According to PBEsol, TaW4 (R-3m, #166) (remark: without LO-TO splitting) has a highest-frequency Γ mode without LO–TO splitting of 203 cm^-1.

At the r2SCAN+D3(BJ) level, Fr2NaBiH2F4 (I4/mmm, #139) shows a lowest optical phonon frequency at Γ (imaginary shown as negative) of 53.84 cm^-1, an ε_∞ (isotropic average) of 3.070, an orientationally averaged refractive index in the long-wavelength limit of 1.752 and an extraordinary minus ordinary refractive index of 0.177.

According to PET-OMat-S (machine-learned potential), DyY2Si6 (R-3m) has a lowest optical phonon frequency at Γ (imaginary shown as negative) of 79.46 cm^-1.

At the WC level, W2IrCo (Pmmm, #47) shows a formation energy per atom of -0.12 eV/atom.

According to PBEsol, CaCdYZn (P4mm, #99) has a lowest optical phonon frequency at Γ (imaginary shown as negative) of 93.96 cm^-1, a 300 K lattice-scattering resistivity in the basal plane of 28.03 μΩ-cm, a phonon-induced electrical resistivity in the c direction at 300 K of 50.75 μΩ-cm, an electron-phonon coupling strength λ of 0.431 and a conduction-electron mean free path at 300 K of 4.388 nm.

At the SevenNet-l3i5 (machine-learned potential) level, VPt4 (I4/m, #87) shows an elastic stiffness coefficient c44 of 84.95 GPa, a Poisson's ratio (Voigt–Reuss–Hill average) of 0.375, a longitudinal wave speed c_L in a polycrystal of 4.245 km/s, a polycrystalline shear wave velocity of 1.900 km/s and a Θ_D (elastic) of 258.0 K.

At the MS0 level, AgRhSe2 (R-3m, #166) shows an optical transition energy (median) of 1.895 eV.

According to vdW-DF2, ZrVSe2Te2 (P3m1, #156) has a formation energy per atom of -0.77 eV/atom.

According to r2SCAN, Ga6AlP3Bi4 (R3m, #160) has a formation energy per atom of -0.10 eV/atom.

At the Stillinger-Weber (force field) level, CdHgZnSe3 (Cm) shows a lowest optical phonon frequency at Γ (imaginary shown as negative) of 67.99 cm^-1.

According to r2SCAN, ZrVCo (Imma, #74) has an average DOS within approximately ±0.4 eV of the Fermi level of 0.988 states/eV per atom and a maximum zone-centre vibrational frequency of the computational cell of 302.1 cm^-1.

At the r2SCAN level, TaIrPdNi (I-4m2, #119) shows an average DOS within approximately ±0.2 eV of the Fermi level of 0.638 states/eV per atom and a ⟨v_F⟩ of 3.421 10⁵ m/s.

According to PET-OMAD-S (machine-learned potential), Ta2Ti2GeSi (P4mm, #99) (shear strain of +0.75% between the [110] and [001] directions) (remark: without LO-TO splitting) has a highest-frequency Γ mode without LO–TO splitting of 394 cm^-1.

According to SevenNet-0 (machine-learned potential), BaIr (R-3m, #166) (under 2 GPa pressure) has an atomic volume of 35.2 Å3/atom.

At the LDA level, BaSe2S (Cc, #9) (remark: doubtful: it relaxed to a cell whose proportions differ from the given one's by over 8%) shows a hole effective mass (harmonic mean over directions) of 0.549 m_0.

At the r2SCAN level, Na2CuAsTe4 (I-42m) shows an atomic volume of 33.5 Å3/atom.